Computed values

At the rev-vdW-DF2 level, MoSeTe$_{3}$W in P3m1, trigonal (-2.4% (0001) biaxial strain, out-of-plane dimension fixed) shows an average nearest-neighbour interatomic distance of 2.659 Å, a shortest Te–neighbor distance in the first coordination shell of 2.714 Å and a first-shell Te bond distance (max.) of 2.717 Å.
According to GGA-PBEsol, PtSi in Pnma, orthorhombic (lattice parameters set to NiSi values) has an average nearest-neighbour interatomic distance of 2.309 Å and an average Pt-site bond length (10 nearest neighbors) of 2.473 Å.
According to GGA-PBEsol, In2ScGa2AlN6 in Cm (+1% uniaxial strain along [001], other dimensions held) has an average nearest-neighbour interatomic distance of 1.981 Å, a shortest N–neighbor distance in the first coordination shell of 1.891 Å and a first-shell N bond distance (max.) of 2.218 Å.
According to rVV10, Br$_{2}$SeSi in C2/m, monoclinic (lattice parameters set to SiTeBr$_{2}$ values) has an average nearest-neighbour interatomic distance of 2.380 Å and an average distance from the Se site to its first coordination shell of 2.259 Å.
At the rev-vdW-DF2 level, a sheet of GeS$_{4}$Sb$_{2}$ (lattice parameters set to GeSb$_{2}$Se$_{4}$ values) shows an average nearest-neighbour interatomic distance of 2.689 Å, a vertical distance between the top and bottom atoms of 9.653 Å and an average distance from the S site to its first coordination shell of 2.757 Å.
At the r²SCAN level, HfOs2 in P63/mmc (+1.5% uniaxial strain along [11-20], other dimensions held) shows an average nearest-neighbour interatomic distance of 2.699 Å, a shortest Hf–neighbor distance in the first coordination shell of 3.029 Å and a first-shell Hf bond distance (max.) of 3.228 Å.
According to PBE+D3(BJ), the vanadium rhenium sulfide VReS4 in No. 164 (+1.5% biaxial strain in the (0001) plane, other dimensions held) has an average nearest-neighbour interatomic distance of 2.371 Å, a shortest Re–neighbor distance in the first coordination shell of 2.389 Å and a first-shell Re bond distance (max.) of 2.405 Å.
At the r²SCAN+rVV10 level, GaBAs2 in P-6m2 (on the lattice of GaBP2) shows an average nearest-neighbour interatomic distance of 2.079 Å and an average As-site bond length (3 nearest neighbors) of 2.079 Å.